Calculated properties

- GaAs(110) (clean surface), Cl atom (in ClMoO2; bonded to Mo) of the adsorbed product of the step MoO2Cl2 → MoO2Cl* + Cl*, adsorption density 0.74 nm⁻²: r²SCAN ΔSCF on r²SCAN+rVV10 geometries (remark: not checked against measurements; the product may have lower forms) Cl 2p3/2 XPS shift due to initial-state effects, relative to Mo-bound Cl in MoO2Cl2 vapor 0.06 eV
- Si(100)-(2×1), with one OH and one H on each dimer, and every OH on the same side of the row, Cl atom (in ClMoO2; bonded to Mo) of the adsorbed product of the step O-H* + MoO2Cl2 → O-MoO2Cl* + HCl, coverage 0.85 per nm²: r²SCAN ΔSCF on r²SCAN+rVV10 geometries (remark: not checked against measurements; the product may have lower forms) Cl 2p3/2 XPS shift due to initial-state effects, relative to Mo-bound Cl in MoO2Cl2 vapor -1.05 eV
- Al2O3(0001) (α phase, clean surface), Cl atom (in Cl3Sn; bonded to Sn, and to Al of the surface; one of 3 alike) of reacted SnCl4 (split into Cl3Sn (on Al and O) and Cl (on Al)), adsorption density 0.73 nm⁻²: r²SCAN ΔSCF on r²SCAN+rVV10 geometries (remark: not checked against measurements; other products may be lower) Cl 2p3/2 XPS shift due to initial-state effects, relative to Sn-bound Cl in SnCl4 vapor 0.57 eV
- bare Ir(111), Cl atom (in Cl3OW; bonded to W) of reacted WOCl4 (split into Cl3OW (on Ir) and Cl (on Ir)), coverage 0.98 per nm²: r²SCAN ΔSCF on r²SCAN+rVV10 geometries (remark: not checked against measurements; other products may be lower) Cl 2p3/2 XPS shift due to initial-state effects, relative to W-bound Cl in WOCl4 vapor, after adding the work function of the surface without adsorbate -0.05 eV
- unpassivated germanium (100) in the p(2×2) tilted-dimer structure, Cl atom (in Cl3Hf; bonded to Hf; Cl-Hf 2.29 Å) of the adsorbed product of the step HfCl4 → HfCl3* + Cl*, adsorption density 0.78 nm⁻²: r²SCAN ΔSCF on r²SCAN+rVV10 geometries (remark: not checked against measurements; the product may have lower forms) Cl 2p3/2 XPS shift due to initial-state effects, relative to Hf-bound Cl in HfCl4 vapor -0.30 eV
- bare Mo(110), Cl atom (in Cl3Si; bonded to Si) of the adsorbed product of the step SiCl4 → SiCl3* + Cl*, coverage 0.89 per nm²: r²SCAN ΔSCF on r²SCAN+rVV10 geometries (remark: not checked against measurements; the product may have lower forms) Cl 2p3/2 XPS shift due to initial-state effects, relative to Si-bound Cl in SiCl4 vapor, after adding the work function of the surface without adsorbate -0.39 eV
- (-111)-oriented monoclinic HfO2 after surface hydroxylation (2.3 × 10¹⁴ terminal and 2.3 × 10¹⁴ bridging OH groups/cm²), Cl atom (in ClF, which has no bond to the surface; bonded to F) of reacted ClF3 (split into ClF2 (on Hf) and F (on Hf)), adsorption density 0.76 nm⁻²: r²SCAN ΔSCF on r²SCAN+rVV10 geometries (remark: not checked against measurements; other products may be lower) Cl 2p3/2 XPS shift due to initial-state effects, relative to Cl with 3 bonded F neighbors in ClF3 vapor -4.95 eV
- bare Ru(0001) slab, Cl atom (bonded to Nb) of intact adsorbed NbCl5, adsorption density 0.99 nm⁻²: r²SCAN ΔSCF on r²SCAN+rVV10 geometries (remark: not checked against measurements) initial-state part of the Cl 2p3/2 shift (relative to Cl bonded to Nb in gaseous NbCl5, 2.27 Å from its heavy neighbour, after adding the adsorbate-free surface's work function) -1.65 eV
- bare W(110) slab, Cl atom (bonded to Mo) of intact adsorbed MoCl5, adsorption density 0.88 nm⁻²: r²SCAN ΔSCF on r²SCAN+rVV10 geometries (remark: not checked against measurements; may be in another magnetic state; at best metastable, as a reacted form is lower) Cl 2p3/2 XPS shift due to initial-state effects, relative to H-bound Cl in HCl vapor, after adding the work function of the surface without adsorbate -1.75 eV
- Si-terminated bare CoSi2(111) surface (outermost trilayer Si-Co-Si), Cl atom (in Cl2In; bonded to In) of reacted InCl3 (split into Cl2In (on Co and Si) and Cl (on Co and Si)), adsorption density 0.91 nm⁻²: r²SCAN ΔSCF on r²SCAN+rVV10 geometries (remark: not checked against measurements; other products may be lower) Cl 2p3/2 XPS shift due to initial-state effects, relative to In-bound Cl in InCl3 vapor, after adding the work function of the surface without adsorbate -0.28 eV
- bare NiSi(010), in the setting Pnma, whose b is the shortest axis, Cl atom (in Cl2Ge; bonded to Ge) of reacted GeCl4 (split into Cl3Ge (on Ni and Si) and Cl (on Si)), coverage 0.89 per nm²: r²SCAN ΔSCF on r²SCAN+rVV10 geometries (remark: not checked against measurements; the thin slab distorts; the surface is metastable, as it has a lower form; other products may be lower) Cl 2p3/2 XPS shift due to initial-state effects, relative to Ge-bound Cl in GeCl4 vapor, after adding the work function of the surface without adsorbate -0.52 eV
- TiN(100) (clean surface), Cl atom (bonded to Si) of intact adsorbed Si2Cl6, adsorption density 0.86 nm⁻²: r²SCAN ΔSCF on r²SCAN+rVV10 geometries (remark: not checked against measurements; partly dissociated, with a bond stretched by over 18%) Cl 2p3/2 XPS shift due to initial-state effects, relative to Si-bound Cl in Si2Cl6 vapor, after adding the work function of the surface without adsorbate -2.36 eV